Simulation summary

According to DFT-HSE06, near-interface In_Hf in an a-HfO$_{2}$/a-InGa$_{3}$Zn$_{2}$O$_{8}$ stack (5.7 Å from interface 2 into the amorphous HfO$_{2}$ layer, 7 O neighbours, Fermi level at the valence-band maximum of amorphous InGa$_{3}$Zn$_{2}$O$_{8}$, elemental references tetragonal In and hcp Hf) (remark: one site in one model; not converged with the cell's size; a hybrid's energy for a metal is a doubtful reference; not checked against measurements) has a defect formation energy in charge state +1 of 6.61 eV.

According to rev-vdW-DF2, SiH2CH3 adsorbed on Si-terminated MnP-type RhSi(011) (axes b < a < c) precovered with 4.4 PF3 per nm² (supercell area of 1.58 nm²) (remark: this method missed its lab check on clean surfaces) has a formation energy (gas-phase references: CH$_{4}$, SiH$_{4}$, H$_{2}$) of -0.23 eV and a coverage-induced change in adsorption energy from the clean surface (positive if weaker) of 0.79 eV.

According to DFT-HSE06, a germanium vacancy close to the interface between SiO$_{2}$ and Si$_{0.75}$Ge$_{0.25}$(110) strained to the Si lattice constant (E$_{F}$ at the VBM of Si$_{0.75}$Ge$_{0.25}$, vs. Ge, 4.8 Å into the Si$_{0.75}$Ge$_{0.25}$ from interface 1, site bonded to 1 Ge + 3 Si) (remark: one site in one model; the carrier is trapped on other atoms nearby; not checked against measurements) has a defect formation energy in charge state -1 of 3.94 eV.

At the rev-vdW-DF2 level, Rh(100) with adsorbed cyclo-C(CHO)CHCHCHCH (remark: this method missed its lab check) shows a formation energy (gas-phase references: H$_{2}$O, CH$_{4}$, H$_{2}$) of 4.66 eV.

According to HSE06 (relaxed in HSE06), O_i defect in amorphous Ga-Zn oxide, cation ratio Ga:Zn = 1:5 (site hosting a peroxide (O–O) dimer at q = 0, O neighbours Zn at 2.02, 2.03, 2.10 Å and O neighbours Zn at 1.96, 2.16 Å, n-type limit with E$_{F}$ at the CBM, O chemical potential from ½O$_{2}$) (remark: a learned potential made the glass; not checked against measurements, and a related check on crystals missed; one site in one model) has a formation energy in charge state 0 of 0.81 eV.

At the optB88-vdW//rev-vdW-DF2 level, CH2 adsorbed on Ru(0001) precovered with 5.9 Cl per nm² (1.02 nm² cell) (remark: the same calculation in rev-vdW-DF2 missed its lab check on clean surfaces) shows an E$_{f}$ (vs. CH$_{4}$(g), H$_{2}$(g)) of 0.77 eV and a coverage-induced change in adsorption energy from the clean surface (positive if weaker) of 0.27 eV.

According to r²SCAN+rVV10//rev-vdW-DF2, Cu(CH3N(CH3)CH2C(CH3)O) adsorbed on Al/Cu-terminated θ-CuAl2(101) (remark: the same calculation in rev-vdW-DF2 missed its lab check) has a formation energy referenced to solid Cu and gas-phase CH$_{4}$, H$_{2}$O, NH$_{3}$ and H$_{2}$ of 4.06 eV.

According to DFT-r2SCAN, interstitial O near the interface of HfO2/SiO2 on Si(001) (model 2) (3.2 Å into the amorphous HfO2 from interface 3, the second interface of SiO2 with HfO2, bonded to 1 Hf + 1 Si at charge -2, Fermi level at the VBM of Si, against O2 molecules) (remark: one site in one model; includes a wider rearrangement of the stack; the defect moves or rebonds away from this site; not checked against measurements) has a defect formation energy in charge state -2 of -2.99 eV.

According to optB88-vdW//rev-vdW-DF2, the H adatom on CH$_{3}$-precovered, Al-terminated RuAl(100) (6.5 CH$_{3}$ per nm²) (supercell area of 1.07 nm²) (remark: the same calculation in rev-vdW-DF2 missed its lab check on clean surfaces) has a formation energy with H$_{2}$(g) as the reference state of -0.31 eV and a coverage-induced change in adsorption energy from the clean surface (positive if weaker) of -0.06 eV.

At the optB88-vdW//rev-vdW-DF2 level, SiIOCH$_{3}$ adsorbate on the Si-terminated (021) surface of ZrSi$_{2}$ (axis setting c < a < b) (remark: the same calculation in rev-vdW-DF2 missed its lab check) shows a ΔE$_{f}$ (references: CH$_{4}$(g), H$_{2}$O(g), SiH$_{4}$(g), HI(g), H$_{2}$(g)) of -1.55 eV.

According to HISS, interstitial H near the Al$_{2}$O$_{3}$/In-terminated InP(001) interface (1.7 Å into the InP from interface 2, the lower cation-terminated (001) face of InP against Al2O3, bonded to 1 P at charge +1, bonded to 1 P at charge -1, Fermi level at the VBM of InP, against H2 molecules) (remark: one site in one model; its depth differs with its charge; not checked against measurements) has a defect formation energy in charge state -1 of 2.47 eV.

According to DFT-HSE06, a Ga vacancy near the SiO$_{2}$ interface on both polar faces of GaN (1.2 Å into the GaN from interface 2, the N face, (000-1), of GaN against SiO2, at a site bonded to 4 N, Fermi level at the VBM of GaN, against α-Ga) (remark: one site in one model; the defect moves or rebonds away from this site; a hybrid's energy for a metal is a doubtful reference; not checked against measurements) has a defect formation energy in charge state -1 of 8.04 eV and a defect formation energy in charge state -2 of 9.83 eV.

According to DFT-r2SCAN, a gallium vacancy near the interface of Al$_{2}$O$_{3}$ with the As-terminated (001) surface of In$_{0.5}$Ga$_{0.5}$As (5.4 Å into the In0.5Ga0.5As from interface 1, the upper As-terminated (001) face of In0.5Ga0.5As against Al2O3, at a site bonded to 4 As, Fermi level at the VBM of In0.5Ga0.5As, against α-Ga) (remark: one site in one model; the defect moves or rebonds away from this site; not converged with the cell's size; not checked against measurements) has a defect formation energy in charge state 0 of 3.02 eV.

At the HISS level, aluminum vacancy (V_Al) in the vicinity of the Al$_{2}$O$_{3}$/Al$_{0.25}$Ga$_{0.75}$N(0001) interface (6.0 Å into the Al0.25Ga0.75N from interface 1, the Ga face, (0001), of Al0.25Ga0.75N against Al2O3, at a site bonded to 4 N, Fermi level at the VBM of Al0.25Ga0.75N, against fcc Al) (remark: one site in one model; a broken-symmetry spin state; a hybrid's energy for a metal is a doubtful reference; not checked against measurements) shows a defect formation energy in charge state +1 of 8.51 eV.

According to RPBE//rev-vdW-DF2, Ta(CH$_{3}$O)$_{3}$ adsorbed on the Al-terminated Al$_{3}$Ta(110) surface pre-covered by 10.8 O nm⁻² (supercell area of 1.4 nm²) (remark: the same calculation in rev-vdW-DF2 missed its lab check on clean surfaces; the surface itself rearranges; the layer rearranges into a lower form than its reference) has a formation energy relative to Ta(s), CH$_{4}$(g), H$_{2}$O(g) and H$_{2}$(g) of 0.49 eV and a coverage-induced change in adsorption energy from the clean surface (positive if weaker) of -1.15 eV.

At the DFT-r2SCAN level, the F dopant at the O site of amorphous Ga-Zn-O with cation ratio Ga:Zn = 1:1 (O position with first-shell Ga at 1.92, 1.96 Å and Zn at 2.00, 2.21 Å in the undefected host, E$_{F}$ at the CB minimum, (1/2)F$_{2}$ and (1/2)O$_{2}$ as energy references) (remark: a learned potential made the glass; not checked against measurements; one site in one model) shows a formation energy in charge state -1 of 0.58 eV.